antifluorite K2PtCl6 (Fm-3m): calculated and measured properties

Density: calculated: PBE 3.224 g/cm³; r2SCAN+rVV10 3.58 g/cm³; r2SCAN 3.43 g/cm³; HSEsol 3.5 g/cm³; PBEsol 3.524 g/cm³; vdW-DF-cx 3.49 g/cm³ | lab: 3.5 g/cm³ (cubic, 298 K); 3.499 g/cm³ (cubic, 297 K)
Lattice constant a: calculated: PBE 10 Å; r2SCAN 9.776 Å; PBEsol 9.712 Å | lab: 9.76 Å (K2PtCl6 type)